rhombohedral GeSi3Sn6 (R3m), -0.5% [11-20] uniaxial strain
functional: MACE-MPA-0 (machine-learned potential)
energy relative to the unstrained structure: 0.109 meV/atom
uniaxial tensile stress (negative in compression): -0.238 GPa

rhombohedral cadmium zinc sulfide (CdZn3S4) (R3m), at 6 GPa
functional: DFT (r2SCAN)
lowest optical-branch frequency at the BZ center (negative for an imaginary mode): 32.77 cm^-1
average ε∞: 5.484
polarization-averaged long-wavelength refractive index: 2.342
birefringence n∥ − n⊥ relative to the optic axis: 0.051

FeCo3Ga4 (P4/mmm)
functional: rVV10
remark: doubtful
enthalpy of formation: -0.17 eV atom⁻¹

rhombohedral intermetallic Zr2WV3 (R-3m)
functional: DFT (r2SCAN)
ρ0λ along c: 8.996 10⁻¹⁶ Ω m²

gamma-InSe (R3m), +3.38% shear strain between [1-100] and [11-20]
functional: LDA (VWN)
calculated band gap: 0.24 eV
measured: unstrained InSe (γ, R3m): band gap = 1.25 eV (single crystal, 298 K, PL peak energy, exfoliated multilayer flake about 20 nm thick, photoluminescence)

triclinic In2SSe5 (P1)
functional: rVV10
G_Hill: 10.68 GPa
E_Hill: 27.83 GPa
Γ-point frequency of the computational cell's topmost phonon branch: 267.8 cm^-1
mixing energy relative to InSe3 and InS3 in the P1 structure: -6.821 meV/atom
Poisson's ratio from the Hill-averaged bulk and shear moduli: 0.303

tetragonal yttrium titanium gallium germanide (Y4Ti4Ga3Ge) (I4mm)
functional: HSE03
remark: doubtful
V/N: 21.7 A^3/atom

tetragonal intermetallic RuCuIn (P4/nmm)
functional: hybrid DFT (HSE06)
calculated band gap: 0.00 eV

tetragonal Br2CdCl2Cs2 (I4/mmm)
functional: DFT (r2SCAN)
V/N: 36.0 A^3/atom

ZnHg4SSe4 (Imm2), on the lattice of ZnCd4SSe4
functional: DFT-PBEsol
remark: without LO-TO splitting
maximum zone-center phonon frequency (no LO-TO splitting): 263 cm^-1

rhombohedral CCdN2 (R-3m), -1.5% [11-20] uniaxial strain
functional: DFT (r2SCAN)
static relative permittivity: 11.0

tetragonal AlBGa2N4 (P-42m)
functional: DFT (r2SCAN)
average electron effective mass: 0.29 mₑ

monoclinic Pb2SSe (C2/m), biaxially strained by -3% in the (001) plane, cell otherwise fixed
functional: DFT-PBEsol
remark: without LO-TO splitting
maximum zone-center phonon frequency (no LO-TO splitting): 231 cm^-1

tetragonal intermetallic V2PtGa (P4/mmm)
functional: WC
remark: doubtful: it includes the strain energy of another functional's geometry
enthalpy of formation: -0.41 eV atom⁻¹

hexagonal tantalum platinum silicide (TaPt6Si4) (P-6m2)
functional: DFT-PBEsol
density of states within about 0.4 eV of the Fermi energy: 0.458 states/eV per atom
G_Hill: 43.83 GPa
E_Hill: 123.4 GPa
elastic tensor component C11: 273.7 GPa
elastic tensor component C12: 206.5 GPa
elastic tensor component C13: 190.2 GPa

hexagonal AlSi3Sr2 (P-6m2)
functional: DFT (r2SCAN)
V/N: 23.9 A^3/atom

monoclinic Cd3PbSe2Te2 (Cm)
functional: DFT-PBEsol
V/N: 31.9 A^3/atom

hexagonal intermetallic Ti2Al (P63/mmc)
functional: DFT (r2SCAN)
lowest optical-branch frequency at the BZ center (negative for an imaginary mode): 128.1 cm^-1

Cs2Na2ZrS3Se (P1)
functional: DFT (r2SCAN)
V/N: 37.8 A^3/atom

orthorhombic intermetallic TaNb5 (Cmmm)
functional: MACE-MPA-0 (machine-learned potential)
lowest optical-branch frequency at the BZ center (negative for an imaginary mode): 103.5 cm^-1

tetragonal intermetallic Ba3Li2Zn (P4/mmm)
functional: AM05
enthalpy of formation: 0.01 eV atom⁻¹

orthorhombic N2OTaY (Pmc21)
functional: MACE-MPA-0 (machine-learned potential)
lowest optical-branch frequency at the BZ center (negative for an imaginary mode): 81.01 cm^-1

Ba2ZrGeO6 (Fm-3m)
functional: PET-OMAD-S (machine-learned potential)
speed of sound (longitudinal, polycrystalline): 6.572 km s⁻¹
transverse acoustic velocity vT in polycrystalline form: 3.800 km s⁻¹
Debye temperature ΘD from the average sound velocity: 532.8 K

orthorhombic platinum germanide (PtGe2) (Pnnm), biaxially strained by +2% in the (001) plane, cell otherwise fixed
functional: r2SCAN+SOC
calculated band gap: 0.00 eV
measured: unstrained PtGe2 (Pnnm): band gap = 0 eV (metallic, no gap)

tetragonal intermetallic Nb3IrRu2 (P4/mmm)
functional: PET-OMat-S (machine-learned potential)
elastic tensor component C44: 62.13 GPa
Poisson's ratio from the Hill-averaged bulk and shear moduli: 0.375
speed of sound (longitudinal, polycrystalline): 5.195 km s⁻¹
transverse acoustic velocity vT in polycrystalline form: 2.323 km s⁻¹
Debye temperature ΘD from the average sound velocity: 308.4 K

tetragonal intermetallic Ti2NiPd (P4mm)
functional: EAM (force field)
remark: doubtful: it relaxed to a cell whose proportions differ from the given one's by over 8%
lowest optical-branch frequency at the BZ center (negative for an imaginary mode): 145.3 cm^-1

orthorhombic Au2CuGe4La2Pt (C222)
functional: TM
remark: doubtful: it includes the strain energy of another functional's geometry
enthalpy of formation: -0.69 eV atom⁻¹

tetragonal CaGeRhSi2 (I4mm)
functional: DFT (LDA)
calculated band gap: 0.00 eV

Ag3NbSe2Te2 (Cmm2)
functional: PET-OMAD-S (machine-learned potential)
remark: without LO-TO splitting
maximum zone-center phonon frequency (no LO-TO splitting): 279 cm^-1

Hf4PtAg (P4/mmm)
functional: DFT-PBEsol
remark: without LO-TO splitting
maximum zone-center phonon frequency (no LO-TO splitting): 173 cm^-1

tetragonal zirconium selenide (Zr3Se2) (I4/mmm)
functional: DFT (LDA)
remark: without LO-TO splitting
maximum zone-center phonon frequency (no LO-TO splitting): 248 cm^-1

Hf4N2AsSb (P-6m2)
functional: HSE03
calculated band gap: 0.00 eV